Al6Te3Se2S, sheet by r2SCAN → in-plane ⟨Y2D⟩ 69.67 N/m
Hf5ZrN6 in C2/m, monoclinic, (1 0 0) surface plane, d_slab = 14.5 Å by r2SCAN → work function φ 3.56 eV